First-principles data

According to PBEsol, the band of the symmetric stretch of H bonded to two Si (one mode per cell) at the reacting site after the step Si2H5* → SiH* + SiH4(g) (at two bonded surface atoms (Si-Si2H5 and Si-H)) on Si(110) surface with all other sites capped by H (in-plane cell area of 1.3 nm²) (remark: not checked against measurements; the product may have lower forms; rough, from few k-points) has an absolute IR intensity A per cell (E ∥ surface, both directions summed) of 150 km/mol.

According to r²SCAN+rVV10, polar orthorhombic (Pca21) Hf0.5Zr0.5O2 with Ce on 9.38% of the cation sites (0 GPa, Zr15Hf14Ce3O64 quasirandom supercell, single configuration, single domain, 1-axis on the long axis, 3-axis on the polarization vector as defined from cubic fluorite) (remark: not checked against measurements) has a second-order elastic constant C44 of 87 GPa, a second-order elastic constant C55 of 86 GPa and a second-order elastic constant C66 of 122 GPa.

According to HSE06, polar orthorhombic (Pca21) ZrO2 with Mo on 6.25% of the cation sites and compensating vacancies on 3.12% of the cation sites (stress-free, one quasi-random Zr29Mo2O64 cell) has an average low-frequency dielectric constant at constant strain of 28.2, a static relative permittivity εr along the long axis a at constant strain of 23.2, an εb at fixed strain (static) of 29.3 and a static relative permittivity εr along the polar c-axis at constant strain of 32.0.

At the rev-vdW-DF2 with HSE06 band edges level, Er on C's site in 4H-SiC in P63mc (on the 2a site with 4 Si neighbours at a mean 1.89 Å, with the pure elements as reservoirs) (remark: not converged with the cell's size; the guest's 4f shell is frozen; not checked against measurements) shows a formation energy for EF in the middle of the band gap of 9.05 eV and a most stable charge state with the Fermi level at midgap of 2 e.